First-principles data

LAK on r²SCAN geometries run on a-InGaZnO4 (low density, 5.24 g/cc), O atom (bonded to 3 In and 1 Zn; to 2 In and 1 Zn without the defect; 2.79 Å from the defect) at interstitial H (charge -1; as H on metal; nearest metals In at 1.8 Å, In at 2.8 Å, Ga at 3.0 Å, Zn at 3.2 Å and In at 3.3 Å) (remark: such values missed their lab check; a learned potential made the glass; usually not the lowest form at this charge; includes a lasting rearrangement of the glass) finished: quadrupole coupling C_Q of ¹⁷O = 3.69 MHz